We ran PBEsol on a Ta substitutional on Nb in NbCo₅ (F4̄3m) (substitution level 1/4) and found that its density of states within about 0.4 eV of the Fermi level is 1.410 states/eV per atom, its spin polarisation near the Fermi level is -58.76 %, its net spin moment of the cell is 21.13 μB and its largest spin moment on one atom is 1.557 μB.
We ran PBEsol on a Bi substitutional on Sb in RhGaSb (F4̄3m) (substitution level 1/8) and found that its density of states within about 0.4 eV of the Fermi level is 0.398 states/eV per atom.
When a Tl substitutional on Sn in ScCuSnSe₂Te (Cmcm) (substitution level 1/6) is calculated with r2SCAN, the density of states within about 0.4 eV of the Fermi level is 0.158 states/eV per atom.
We ran r2SCAN on Sc₂HfZrRh₁₂ (I4/mmm) and found that its density of states within about 0.4 eV of the Fermi level is 0.873 states/eV per atom and its energy of mixing from ScZrRh6 and ScHfRh6 in the P4/mmm structure is -0.345 meV/atom.